Simulation summary

Crystal & Case & Theory & Remark & Result \\
\hline
otherwise clean AlN(10-10) surface & reaction Zn(C2H5)2(g) + NH2* → NH(ZnC2H5)* + C2H6(g) (exchange with a surface group; the two bonds swap partners) at a surface Al atom, a neighbouring N bears H, 1.23 nm² cell & HSE06-D3(BJ)//r2SCAN+rVV10 & not checked against measurements & E(separated products) − E(separated reactants) -1.92 eV; E(adsorbed products before desorption) − E(separated reactants) -2.47 eV; desorption energy of the gas-phase product 0.55 eV \\
non-crystalline In–Ga–Zn oxide with [In]:[Ga]:[Zn] = 10:1:1 & O atom (bonded to 3 In and 1 Zn; 3.53 Å from the defect) at an O vacancy holding two H (charge 0; as two H on metals; the missing O was bonded to 2 In and 1 Ga; nearest metals In at 1.8 Å, In at 2.1 Å, Ga at 2.9 Å, In at 3.2 Å and In at 3.5 Å) & r2SCAN & such values missed their lab check; a learned potential made the glass & ¹⁷O quadrupole coupling constant (C_Q) -4.80 MHz; electric-field-gradient (EFG) asymmetry η 0.28 \\
the reaction HCOOH* → HCOO* + H* on Mo(321) precovered with 1.2 PhEt per nm² & 1.67 nm² cell, PhEt: ethylbenzene & RPBE//rev-vdW-DF2 & - & ETS − EIS, with the adsorbed reactant as initial state 0.60 eV; reverse activation barrier from the separately adsorbed products 2.13 eV \\
a-In-Zn-O (cation ratio In:Zn = 2:1) & O atom (bonded to 3 In and 1 Zn; 3.90 Å from the defect) at an O vacancy holding one H (charge +1; as H on metal; the missing O was bonded to 4 In; nearest metals In at 2.1 Å, In at 2.2 Å, In at 2.4 Å, In at 2.8 Å and Zn at 3.7 Å) & r2SCAN & such values missed their lab check; a learned potential made the glass; the structure isn't a minimum in HSE06; the sign means little, as η is near 1 & ¹⁷O quadrupole coupling constant (C_Q) -3.22 MHz; electric-field-gradient (EFG) asymmetry η 0.98 \\
the reaction CH3CHC* → CH2CHC* + H* on Al-terminated Ni2Al3(10-11) & - & RPBE//rev-vdW-DF2 & - & ETS − EIS, with the adsorbed reactant as initial state 1.18 eV \\
reaction RhCp(CO)2* → RhCp(CO)* + CO* on Rh(111) precovered with 5.7 CO per nm² & 1.57 nm² cell & r2SCAN+rVV10//rev-vdW-DF2 & the same calculation in rev-vdW-DF2 missed its lab check on clean surfaces' barriers; the slab's lower magnetic state isn't used & ETS − EIS, with the adsorbed reactant as initial state 0.00 eV; ETS − E(gas-phase reactant) -3.92 eV \\
hexagonal La2O3(0001) hydroxylated to 10.0 OH groups/nm² & O atom (in C3H8AlO2; bonded to C and Al; accepting 2 H bonds from O) of the adsorbed product of the step O-AlMe(OiPr)* + H2O → O-Al(OH)(OiPr)* + CH4 (earlier: AlMe2(OiPr) monomer binds at O-H and loses Me as CH4), coverage 0.83 per nm² & r2SCAN ΔSCF on r2SCAN+rVV10 geometries & not checked against measurements; one of several forms of this termination; the surface is metastable, as it has a lower form; the product may have lower forms & initial-state part of the O 1s shift (relative to O bonded to C and Al in gaseous AlMe2(OiPr)) -0.57 eV \\
RuCl2(CO)3 on CH3-precovered Ru(0001) (3.9 CH3/nm²) & 1.02 nm² cell & rev-vdW-DF2 & this method missed its lab check on clean surfaces; it may split as it lands & adsorption energy (negative values indicate binding) -4.37 eV \\